Calculated properties

Formula & Space group & System & Functional & Remark & Result \\
\hline
RhMnNi2Se8 & C2/m & at 4 GPa & rVV10 & not the ground state & magnetization M 0.21 μB per atom \\
BaSr2GaO4F & I4/mcm & - & SevenNet-l3i5+D3(BJ) (machine-learned potential) & - & mean atomic volume 15.3 A^3/atom \\
NiMo & Pm-3m & - & HSE06 & doubtful: it includes the strain energy of another functional's geometry & heat of formation 0.44 eV per atom \\
ScZr2Ag3Al3 & Amm2 & - & r²SCAN & - & near-Fermi-level density of states (DOS, window half-width ≈ 0.2 eV) 0.487 states/eV per atom \\
Au2InBi2 & P21/m & - & PBEsol & - & heat of formation -0.07 eV per atom \\
LaCo2Ga & P63/mmc & - & PBEsol+DMFT & - & highest long-lived on-site d-electron moment in the paramagnetic (PM) phase 0.464 Bohr magnetons; largest instantaneous d-electron local moment 1.489 Bohr magnetons; quasiparticle mass enhancement factor m*/mb 1.654 \\
In6AlAsP2Sb4 & Cm & - & r²SCAN & - & mean atomic volume 30.3 A^3/atom \\
praseodymium gallate & Pm-3m & - & LDA & - & calculated band gap 0.00 eV \\